With r²SCAN+rVV10//rev-vdW-DF2, we obtain for the fragmentation of surface-bound Co(CH<sub>2</sub>CHCH<sub>2</sub>)(CO)<sub>3</sub> into Co(CH<sub>2</sub>CHCH<sub>2</sub>)(CO)<sub>2</sub> and CO adsorbates on Si-terminated CoSi<sub>2</sub>(111) after preadsorption of 8.1 × 10¹⁴ H atoms/cm² (1.49 nm² cell) (remark: the same calculation in rev-vdW-DF2 missed its lab check on clean surfaces' barriers; the layer has a lower arrangement that the search missed; it binds differently on the clean surface) an energy of the transition state less that on the clean surface, both relative to the gas of -0.42 eV. Calculations on a freestanding 4.02 nm (0001) film of Re (P6<sub>3</sub>/mmc, hexagonal) (18 atomic layers) with RPBE on rescaled r²SCAN geometries (remark: not checked against measurements) yield an excess energy over the bulk crystal (0 K) of 0.112 eV/atom and an excess energy per nominal surface area (0 K) of 2.42 J/m². With r²SCAN on HSE06 geometries, we obtain for a Cu-for-Hf substitution (CuHf) in zircon-type HfSiO<sub>4</sub> (charge +1, spin 2, about C1 symmetry, nucleus: Si with 4 O at 1.60 to 1.71 Å, 4.11 Å from the atom with the most spin) (remark: a lower, rearranged state exists; the isotropic part lacks core polarization) an isotropic ²⁹Si hyperfine coupling a of 7.37 MHz and an axial ²⁹Si hyperfine coupling b (A∥ = a + 2b) of -0.32 MHz. Calculations on the gas-phase protolysis SnClI3 + HI → SnI4 + HCl with ωB97X-D3(BJ) yield a reaction entropy at 298 K and 1 bar of -18.3 J/(mol K) and a zero-point contribution to the reaction enthalpy of 2.1 kJ/mol. Calculations on an isolated [110] nanowire with a diameter of 0.94 nm, made of Al<sub>3</sub>Ti (I4/mmm, tetragonal) (D022 structure, 24 atoms per repeat, as Al18Ti6) with RPBE on rescaled r²SCAN geometries (remark: this method missed its lab check on elements' work functions) yield a work function of 3.96 eV. With RPBE, we obtain for bulk diffusion of H in Cu (remark: the same calculation in r2SCAN missed its lab check) an energy of the substitutional H above the most stable state of H there of 0.85 eV and an energy of the interstitial H above the most stable state of H there of 0.00 eV. With r²SCAN on r²SCAN+rVV10 geometries, we obtain for phosphorus-doped γ-InSe, R3m, with P substituting for 6.25% of the Se atoms (1.1×10²¹ /cm³) (bulk layered crystal, periodic array of neutral dopants, site beside 3 In (in its layer's lower half, along z), at the undoped r2SCAN+rVV10 lattice, site symmetry 3m, no spin-orbit coupling) (remark: not checked against measurements; another form is close in energy, and other methods may prefer it) a number of free holes per dopant of 1. With CCSD(T)//ωB97X-D3(BJ), we obtain for the gas-phase dissociative ionization e⁻ + ZrCl3(NMe2) → ZrCl3⁺ + NMe2 + 2 e⁻ (remark: not checked against measurements) a thermochemical threshold energy at 0 K of 11.87 eV. With LAK on r²SCAN geometries, we obtain for an O atom (bonded to 2 Ga and 1 Zn; 2.78 Å from the defect) at an O vacancy holding one H (charge +1; as H on metal; the missing O was bonded to 1 In and 2 Ga; nearest metals Ga at 1.7 Å, In at 2.7 Å, Ga at 2.9 Å, Ga at 3.0 Å and Zn at 3.1 Å) in amorphous mixed oxide of indium, gallium and zinc in the atomic proportions 1:2:1 (remark: such values missed their lab check; a learned potential made the glass) a quadrupole coupling C_Q of ¹⁷O of 3.87 MHz. Calculations on F diffusion in Rh toward the stepped (211) surface (1.4 F atoms/nm², from its most stable site up to 2.15 Å deep to that on the surface) with r²SCAN+rVV10 + harmonic transition-state theory on rescaled rev-vdW-DF2 geometries and vibrations (remark: not checked against measurements; the slab may have a lower magnetic state; a host atom moved far off its site; the saddle leads to a state with a displaced host atom; almost no barrier, so only a formal rate) yield a log10 of the rate constant in s⁻¹ (200 °C) of 12.6, a log10 of the rate constant in s⁻¹ (300 °C) of 12.6 and a log10 of the rate constant in s⁻¹ (400 °C) of 12.7. Calculations on a (100) superlattice of rutile TiO2 and SnO2 (7 and 1 cation planes in turn, stress-free, space group P2, the ideal rutile cell's axes) with GGA-PBEsol (remark: not checked against measurements; the rutile cell can't hold a distortion that may lower it) yield a lattice constant a of 4.622 Å, a lattice constant b of 4.614 Å, a lattice constant c of 2.975 Å and a volume per formula unit of 31.72 Å³. With optB88-vdW//rev-vdW-DF2, we obtain for the reaction AlCpCl* → AlCl* + (Cp)* on Al-terminated NiAl(100) (remark: this method puts whole depositions too far uphill; an adsorbate's ring lies on the surface, and has nearly left its metal) a reaction energy (each species adsorbed separately) of -0.76 eV. With r²SCAN, we obtain for C on N's site next to interstitial H in wurtzite AlN (P63mc) (charge +1, Cs symmetry, atom: the defect's H, with 1 C as neighbours) an on-site force constant (stiffest axis, with all other atoms held) of 30.3 eV/Å², an on-site force constant (middle axis, with all other atoms held) of 2.65 eV/Å², an on-site force constant (softest axis, with all other atoms held) of 0.96 eV/Å² and a harmonic zero-point energy with H less that with D of 74 meV. With ωB97M-V//r²SCAN+rVV10, we obtain for Ru(EtCp)2 adsorbed on hydroxylated β-Ga2O3(010), with 5.8 terminal OH and 5.8 bridging OH per nm² (coverage 0.73 per nm², intact) (remark: not checked against measurements) an adsorption energy (negative if bound) of -1.13 eV. With HSE06 on r²SCAN geometries, we obtain for N_O at the perfect basal screw dislocation in ZnO (P6<sub>3</sub>mc, hexagonal) (Burgers vector 1/3⟨11-20⟩, line along ⟨11-20⟩, core structure: shuffle set, in the middle of a six-membered ring, one defect per 12.9 Å of line) (remark: not checked against measurements) a most stable charge state (at the core, Fermi level at mid-gap) of 0.00 e, a most stable charge state (in the bulk, Fermi level at mid-gap) of 0.00 e, a transition level above the bulk valence band (+2/0, at the core) of 1.08 eV, a transition level above the bulk valence band (0/-1, at the core) of 1.82 eV, a transition level above the bulk valence band (+1/0, in the bulk) of 0.00 eV and a transition level above the bulk valence band (0/-1, in the bulk) of 1.37 eV. With LAK on r²SCAN geometries, we obtain for an In atom (bonded to 5 O at 2.03 to 2.52 Å) in amorphous mixed oxide of indium, gallium and zinc in the atomic proportions 5:1:6 (defect-free, quenched sample 7) (remark: such values missed their lab check, which had only other elements; a learned potential made the glass) a quadrupole coupling C_Q of ¹¹⁵In of 246 MHz. With HSE, we obtain for a Rh-for-Ge substitution (RhGe) in tetragonal GeO<sub>2</sub> (charge 0, spin 1/2, about D2h symmetry, nucleus: O with 3 Ge at 1.88 to 1.91 Å, 3.93 Å from the atom with the most spin, mean of 8 alike) a principal ¹⁷O hyperfine value (smallest in size) of -0.01 MHz, a principal ¹⁷O hyperfine value (middle in size) of -0.05 MHz, a principal ¹⁷O hyperfine value (largest in size) of -1.79 MHz and a core-polarization part of the isotropic ¹⁷O hyperfine coupling of 0.33 MHz. Calculations on one impact of a neutral 25 eV Ne atom on Si(100)-(2×1), with one H on each dimer atom (incident along the normal, on a line that passes 1.92 Å from Si 1.2 Å below the top and 0.14 Å from Si 2.5 Å below the top, slab at 0 K, depths below the host's highest atom, negative above it) with r²SCAN molecular dynamics (remark: one trajectory, not a mean) yield a kinetic energy of the projectile (at 27.1 fs) of 4.27 eV, a kinetic energy of the projectile (at 35.1 fs) of 0.77 eV, a kinetic energy of the projectile (at 69.8 fs) of 1.47 eV, a kinetic energy of the projectile (at 105 fs) of 1.46 eV, a kinetic energy of the projectile (at 140.2 fs) of 1.55 eV and a kinetic energy of the projectile (at 175.4 fs) of 1.57 eV. With ωB97X-D3(BJ), we obtain for an intermediate species formed as PtF<sub>5</sub>I and HI undergo gas-phase protonolysis to PtF<sub>4</sub>I<sub>2</sub> and HF (triplet, whose only reacting bonds are the old Pt-F and the new H-F) a Pt-F distance (bond that the reaction breaks) of 2.34 Å, a Pt-F Mayer bond order (bond that the reaction breaks) of 0.17, a H-I distance (bond that the reaction breaks) of 5.12 Å, a H-I Mayer bond order (bond that the reaction breaks) of 0.00, a Pt-I distance (bond that the reaction forms) of 3.43 Å and a Pt-I Mayer bond order (bond that the reaction forms) of 0.00. With GGA-PBEsol, we obtain for the polar Pca2₁ phase of HfO<sub>2</sub> with 12.5 cat.% La and compensating vacancies on 3.12% of O sites ((111) film at 0% biaxial strain, one quasi-random Hf28La4O62 cell, uniform polarization reversal with oxygen crossing the cation planes, through Pbcm) (remark: not checked against measurements; includes an atom's hop to another site) a switching barrier of 181.6 meV per formula unit, an energy of the reversed state relative to the start, with the dopants left in place of 49.9 meV per formula unit and a spontaneous polarization (half the charge switched along c) of 74.3 μC/cm². With r²SCAN, we obtain for the C–La complex (CO–LaZr) in monoclinic ZrO<sub>2</sub> (charge 0, at a 4-fold site of O, C1 symmetry, local vibrational mode: the 2nd highest of 2, an asymmetric Zr-C-Zr stretch) (remark: may lie within the host's longitudinal optical band) a share of the mode's kinetic energy (on the defect's C) of 0.71, a share of the mode's kinetic energy (on a nearby O) of 0.07 and a share of the mode's kinetic energy (on a Zr 2.14 Å from the defect's C) of 0.02. With r²SCAN+rVV10, we obtain for beryllium- and oxygen-doped cubic rocksalt Al<sub>0.75</sub>Sc<sub>0.25</sub>N (8.33% of cation sites and 8.33% of anion sites, respectively) (stress-free, one quasi-random Al32Sc12Be4N44O4 cell) (remark: this method missed its lab check) an energy relative to the wurtzite phase of 162.1 meV per formula unit. Calculations on the gas-phase dissociative electron attachment e⁻ + CoCp(CO)(CNMe) → CoCp(CO) + CNMe⁻ (as loosely held pieces) (CNMe: methyl isocyanide) with PBE0-D3(BJ)//ωB97X-D3(BJ) (remark: not checked against measurements; the double hybrid and the other functionals disagree) yield a thermochemical threshold energy at 0 K of 1.67 eV. With r²SCAN with semicore states, we obtain for a Ga atom (bonded to 5 O at 1.87 to 2.09 Å) in amorphous mixed oxide of indium, gallium and zinc in the atomic proportions 3:1:1 (defect-free, quenched sample 7) (remark: such values missed their lab check; a learned potential made the glass) a quadrupole coupling C_Q of ⁷¹Ga of -29.1 MHz. With PBEsol ΔSCF on r²SCAN+rVV10 geometries, we obtain for a C atom (in C5H2F6O2; bonded to O and 2 C) of reacted hexafluoroacetylacetone (enol) (inserted into a surface Ge-Si bond) on Si<sub>0.5</sub>Ge<sub>0.5</sub>(100) slab with one Si-bound OH and one Ge-bound H per dimer, alternating between the two sides of the row (coverage 0.82 per nm²) (remark: its lab check passed, but had no case like this; one random arrangement of the alloy; other products may be lower; less sure, as electrons probably drifted into a level that the hole pulls down) a core-level C 1s binding energy (from the vacuum level of the adsorbate-free surface, calibrated to one measured line) of 291.03 eV. Calculations on the gas-phase dissociative ionization e⁻ + YCl2(OiPr) → YCl2⁺ + OiPr + 2 e⁻ with CCSD(T)//ωB97X-D3(BJ) (remark: not checked against measurements) yield a thermochemical threshold energy at 0 K of 11.90 eV. With PBE0-D3(BJ)/SMD//B3LYP-D4 with 12 explicit outer waters, we obtain for the aqueous-phase complex formation step [HfF<sub>3</sub>(H<sub>2</sub>O)<sub>5</sub>]⁺ + F⁻ ⇄ [HfF<sub>4</sub>(H<sub>2</sub>O)<sub>4</sub>] + H<sub>2</sub>O (remark: the same calculation in ωB97M-V/SMD missed its lab check; the method's mean absolute error on like measurements is 3.3 log units) a log10 of the binding constant at 25 °C of 3.3. Calculations on diffusion of the pair of substitutional P and a vacancy on Si sites along the (211) twin boundary in C11b WSi2 with RPBE (remark: not checked against measurements) yield a migration barrier (along [1-20]) of 1.20 eV, a migration barrier (along [21-5]) of 1.33 eV and a migration barrier in the easiest direction minus the bulk's of 0.31 eV. Calculations on gaseous SbCl3(SMe2) (name: trichloro(dimethyl sulfide)antimony) with ωB97M-V//ωB97X-D3(BJ) yield a Sb 5p share of the extra electron's orbital in the relaxed anion of 74 %, a Cl 3p share of the extra electron's orbital in the relaxed anion of 22 % and a root-mean-square radius of the extra electron's orbital in the relaxed anion of 2.0 Å. Calculations on the reaction Al-O + NH3 → Al-NH2 + H-O of one molecule with one Al-O bond in glassy Al<sub>2</sub>SiO<sub>5</sub> (at one 1.8 Å bond picked as typical, with the attacked Al bonded to 4 O, and the leaving O to 3 Al at angles of 123° and 127° to the bond) with r²SCAN+rVV10 (remark: not checked against measurements; a learned potential made the glass; other bonds change too; the search is unsure in glasses with a metal) yield an energy of the molecule beside the bond before it reacts (relative to the free gas and the empty glass) of 2.01 eV. With LAK ΔSCF on r²SCAN geometries, we obtain for an O atom (neighbours Zn at 1.87 Å (which has 3 O), Zn at 1.96 Å (4 O), Zn at 1.97 Å (5 O), In at 2.26 Å (5 O); 2.96 Å from the defect) at an O vacancy (charge +2; the missing O was bonded to 1 Ga and 2 Zn; nearest metals Zn at 2.4 Å, Zn at 2.5 Å, Ga at 3.0 Å, Zn at 3.1 Å and Ga at 3.3 Å) in amorphous In-Ga-Zn oxide (In:Ga:Zn = 1:1:2) (remark: not checked against measurements; a learned potential made the glass; without the cell's charged background, about 0.2 eV higher per unit of positive charge) a core-level O 1s binding-energy shift (relative to its element's mean in the defect-free film) of 0.49 eV. With r²SCAN ΔSCF on r²SCAN+rVV10 geometries, we obtain for an O atom (in C3H8AlO2; bonded to H and Al; accepting an H bond from O) of the adsorbed product of the step O-AlMe(OiPr)* + H2O → O-Al(OH)(OiPr)* + CH4 (earlier: AlMe2(OiPr) monomer binds at O-H and loses Me as CH4) on hydroxylated hexagonal La<sub>2</sub>O<sub>3</sub>(0001) (10.0 OH/nm²) (coverage 0.83 per nm²) (remark: its lab check passed, but had no case like this; one of several forms of this termination; the surface is metastable, as it has a lower form; the substrate's O line converged slowly; the product may have lower forms) an initial-state part of the O 1s shift (relative to the substrate's own line) of 1.40 eV.